{"compound": "H-terminated Ge(110) except at the reaction site", "system": "reaction F* + H* → HF(g) (recombinative desorption) at two bonded surface atoms (Ge-F and Ge-H), periodic surface cell, 1.36 nm²", "method": "r2SCAN+rVV10", "zero-point energy difference between transition state and initial state [eV]": -0.08, "zero-point correction to ΔE_rxn, to the separated products [eV]": -0.01}